Calculations on rock-salt BaS [Fm-3m] with r2SCAN0 yield a calculated minimum direct energy gap of 4.105 eV. In the lab, BaS (Fm-3m) shows a smallest direct gap of 3.94 eV (NaCl type, single crystal, 2 K, direct gap at X point).
Calculations on Na4Ag2I5Cl [C2/m] with mBJ yield a calculated minimum direct energy gap of 3.919 eV.
Calculations on RuCo2GeSi2 [Amm2] (+2% uniaxial strain along [001], other dimensions held) with hybrid DFT (HSE06) yield a DOS within ~0.2 eV of E<sub>F</sub> of 0.201 states/eV per atom, a spin polarization near E<sub>F</sub> of 16.95 % and a largest atomic spin magnetic moment of 1.264 Bohr magnetons.
With DFT-LDA, we obtain for Mo<sub>3</sub>VSe<sub>3</sub>Te<sub>5</sub> [P3m1] a DOS within ~0.4 eV of E<sub>F</sub> of 0.240 states/eV per atom, a spin polarization near E<sub>F</sub> of -11.16 % and a largest atomic spin magnetic moment of 0.711 Bohr magnetons.
With SevenNet-0 (machine-learned potential), we obtain for UAg2Ge2 [I4/mmm] a compression modulus of 82 GPa.
With DFT-LDA, we obtain for Na2CO3 [P21/m] a calculated E<sub>gap</sub> of 3.60 eV.
Calculations on GdCu<sub>2</sub> [Imma] with DFT (PBEsol) yield a distance from copper to the furthest atom in its first coordination sphere of 3.095 angstrom.
With LAK, we obtain for ZnSbAs [P3m1] (biaxial ε<sub>∥</sub> = -1.5%, (0001) plane) a DOS within ~0.2 eV of E<sub>F</sub> of 0.343 states/eV per atom and a Fermi velocity averaged over the Fermi surface of 9.854 10⁵ m/s.
With DFT (PBEsol), we obtain for CrIr<sub>2</sub> [I4/mmm] (same cell size and shape as CrPt<sub>2</sub>) a nearest-neighbor distance averaged over all atoms of 2.645 angstrom and an average distance from the Ir site to its 12 nearest neighbors of 2.723 angstrom.
Calculations on Co4Fe3Ni [P-4m2] (at 6 GPa) with DFT (PBEsol) yield a net magnetic moment μ of 1.76 Bohr magnetons per atom.
Calculations on Be2Zn3S5 [R3m] (at 5 GPa) with hybrid DFT (HSE06) yield a calculated minimum direct energy gap of 4.272 eV and a reciprocal of the direction-averaged inverse hole effective mass of 0.502 mₑ.
Calculations on TiTaWCo [F-43m] with DFT (r2SCAN) yield a formation energy from the elements of -0.09 eV atom⁻¹.
Calculations on KHg<sub>2</sub>Cl<sub>5</sub> [Immm] with hybrid DFT (HSE06) yield a calculated minimum direct energy gap of 2.468 eV.
Calculations on Be<sub>2</sub>CuAlTe<sub>4</sub> [I-42m] with DFT (r2SCAN) yield a reciprocal of the direction-averaged inverse hole effective mass of 0.332 mₑ, an isotropic shear modulus μ (Hill approximation) of 33.50 GPa, an E<sub>VRH</sub> of 84.27 GPa, an elastic constant C<sub>11</sub> of 87.72 GPa and an elastic constant C<sub>12</sub> of 41.16 GPa.
Calculations on PbSe [I-43m] with hybrid DFT (HSE06) yield a lowest photon energy hν with α ≥ 10 μm⁻¹ of 2.953 eV, a R at 589 nm of 15.57 %, an index of refraction at 589 nm of 2.304, an absorption index k at 589 nm of 0.000, an index of refraction at 193 nm of 1.082 and an absorption index k at 193 nm of 1.891. As measured, PbSe (Fm-3m) has a refractive index of 4.75 (at 10000 nm, 300 K).
Calculations on La<sub>2</sub>RhIn<sub>4</sub>Pb<sub>2</sub> [I4/mmm] with DFT (PBEsol) yield an elastic constant C<sub>33</sub> of 133.1 GPa, an elastic constant C<sub>44</sub> of 18.53 GPa, a VRH Poisson's ratio of 0.302, an isotropic aggregate V<sub>P</sub> of 3.491 km/s, a transverse wave speed c<sub>T</sub> in a polycrystalline solid of 1.859 km/s and an elastic-constant Debye temperature T<sub>D</sub> of 208.3 K.